Bi3Ga2In in P3m1; DFT (PBE); cell length a: 4.649 Å; c-axis length: 11.47 Å
CNTi2 in C2/m, point defect O_N, 12.5% O doping; DFT (PBEsol); cell length a: 9.971 Å; lattice parameter b: 3.006 Å; c-axis length: 5.206 Å; mean distance between the dopant and its 6 nearest neighbours: 2.185 Å; volumetric strain based on volume per atom: 0.233 %
Pt6InSb in P4/mmm; DFT (PBE); cell length a: 4.062 Å; c-axis length: 8.130 Å
ordered ScGa0.5Al0.5O3 in R3, point defect Pb_Al, 1 out of 4; DFT (PBEsol); cell length a: 5.197 Å; c-axis length: 13.85 Å; mean distance between the dopant and its 6 nearest neighbours: 2.289 Å; volumetric strain based on volume per atom: 5.904 %
ordered In0.4Ga0.6As in C2; DFT (PBEsol); cell length a: 12.99 Å; lattice parameter b: 5.831 Å; c-axis length: 9.189 Å; ρ: 5.466 g/cm3; average nearest-neighbour interatomic distance: 2.489 Å; β (conventional cell): 134.8 °
ordered Si0.5Ge0.5 in R3m; DFT (PBEsol); cell length a: 3.931 Å; c-axis length: 38.48 Å
manganese monoselenide in C2/m, biaxially strained by +2% in the (11-20) plane; DFT (PBEsol); cell length a: 6.596 Å; lattice parameter b: 3.695 Å; c-axis length: 3.813 Å
I2O6S in C2/c; PBE+D3(BJ); cell length a: 15.29 Å; lattice parameter b: 4.711 Å; c-axis length: 9.910 Å; ρ: 4.274 g/cm3; average nearest-neighbour interatomic distance: 1.716 Å; β (conventional cell): 123.7 °
SeTeW in P63mc; r2SCAN+D3(BJ); cell length a: 3.414 Å; c-axis length: 13.57 Å; ρ: 9.466 g/cm3; average nearest-neighbour interatomic distance: 2.601 Å; mean interlayer distance: 6.784 Å
ordered BiI0.75Br0.25 in Cm, point defect Si_Bi (site 3 of 4), 1 out of 12; PBE+D3(BJ); cell length a: 14.43 Å; lattice parameter b: 4.298 Å; c-axis length: 10.40 Å; mean distance between the dopant and its 5 nearest neighbours: 2.846 Å; volumetric strain based on volume per atom: -2.074 %
ordered Ga0.5Al0.5P0.875As0.125 in P3m1; DFT (PBEsol); cell length a: 3.866 Å; c-axis length: 25.44 Å
Mo3ReS4Te4 in Pm; PBE+D3(BJ); cell length a: 5.721 Å; lattice parameter b: 3.284 Å; c-axis length: 13.02 Å